First-principles data

Fe9Hf2Zr [R-3m, No. 166]; DFT-r2SCAN; bulk modulus 160 GPa
Ca3MgSr [Pm-3m, No. 221]; DFT-r2SCAN; bulk modulus 18 GPa